When H on Si's site in diamond cubic Si (space group Fd-3m) (charge +1, H relaxed off the site, like an interstitial beside a vacancy) is calculated with DFT (r2SCAN) (remark: rough, as an atom is too loosely held to be harmonic), the minimum principal value of the onsite force-constant tensor Φ<sub>ii</sub> of the hydrogen atom is 1.2 eV/Å², the middle eigenvalue of the on-site force-constant matrix of H is 1.2 eV/Å² and the on-site IFC of H (stiffest axis) is 17.7 eV/Å².
We ran CCSD(T)//ωB97X-D3(BJ) on the gas-phase dissociative electron attachment e⁻ + SeH(vinyl) → Se(vinyl) + H⁻ (remark: not checked against measurements) and found that its 0 K thermochemical threshold energy is 2.39 eV.
When MeOH adsorbed on bare hexagonal La2O3(0001) (coverage 0.83 per nm², reacted: split into CH3O (on La) and H (on La and O), 1 O-H bond opened) is calculated with HSE06-D3//r2SCAN+rVV10 (remark: other products may be lower), the reaction energy for chemisorption from the gas, with reaction at the surface (negative = exothermic) is -0.95 eV.
When the gas-phase oxidative addition Rh(acac)(CO) + N2H4 → Rh(acac)(NH2)2(CO) (acac: acetylacetonate) is calculated with ωB97M-V//ωB97X-D3(BJ) (remark: this method missed its lab check on transition metals' reaction enthalpies), the H(products) − H(reactants) at 298 K is -106.1 kJ/mol, the molar Gibbs energy change on reaction at 100 °C and a pressure of 1 bar is -45.7 kJ/mol, the molar Gibbs energy change on reaction at 200 °C and a pressure of 1 bar is -29.4 kJ/mol, the molar Gibbs energy change on reaction at 300 °C and a pressure of 1 bar is -13.5 kJ/mol and the molar Gibbs energy change on reaction at 400 °C and a pressure of 1 bar is 2.2 kJ/mol.
When the Br + La system (two neutral atoms in free space) (lowest electronic state found, spin-unrestricted) is calculated with scalar-relativistic r2SCAN, the ⟨S²⟩ at 0.7 Å is 0.95, the ⟨S²⟩ at 0.8 Å is 0.00, the ⟨S²⟩ at 0.9 Å is 0.00, the ⟨S²⟩ at 1 Å is 0.00, the ⟨S²⟩ at 1.1 Å is 0.00 and the ⟨S²⟩ at 1.2 Å is 2.03.
When the gas-phase reaction In(Me-amd) + H2O → In(OH) + HMe-amd (Me-amd: N,N'-dimethylacetamidinato) is calculated with PBE0-D3(BJ), the magnitude of the imaginary vibrational frequency at the first-order saddle point is 62 1/cm, the O-H distance of the breaking bond at the TS is 1.037 Å, the In-N distance of the breaking bond at the TS is 3.003 Å, the forming N-H bond length in the transition state is 1.570 Å and the forming In-O bond length in the transition state is 2.429 Å.
We ran DFT (r2SCAN) on an In atom (bonded to 5 O; 3.96 Å from the defect) at interstitial H (charge +1; as a hydroxyl; nearest metals In at 2.5 Å, In at 2.7 Å, In at 2.7 Å, Zn at 2.8 Å and Zn at 3.0 Å) in amorphous indium gallium zinc oxide with an atomic ratio of In:Ga:Zn = 5:1:6 (remark: not checked against measurements; a learned potential made the glass; without the cell's charged background, about 0.2 eV higher per unit of positive charge; with the core hole its sign may differ) and found that its In 1s binding energy shift in the initial-state approximation, relative to the In mean in the pristine film is -0.25 eV and its initial-state In 1s core-level binding energy shift relative to the same atom in the defect-free structure is -0.07 eV.
We ran rev-vdW-DF2 on tungsten silicide(101) (space group I4/mmm) (outer planes as cut: Si/Si/W/Si at depths of 0.0/1.0/2.0/3.0 Å, axes: 3.2 × 3.2 × 7.9 Å) (remark: not checked against measurements) and found that its specific surface energy (at mid-range chemical potentials) is 2.7 J/m2, its specific surface energy (Si-poor limit) is 3.0 J/m2 and its specific surface energy (Si-rich limit) is 2.4 J/m2.